{"formula": "monoclinic Al2B6P2Sb5As", "sg": "Cm", "xc": "r2SCAN", "remark": "doubtful: the cell and its end members may not have kept one structure", "energy of mixing from AlB3PAs3 and AlB3PSb3 in the Pm structure [meV/atom]": -18.50}
{"formula": "monoclinic AlB3PSb2As", "sg": "Pm", "xc": "HSE06", "remark": "doubtful: it includes the strain energy of another functional's geometry", "energy of mixing from AlB3PAs3 and AlB3PSb3 in the Pm structure [meV/atom]": -59.45}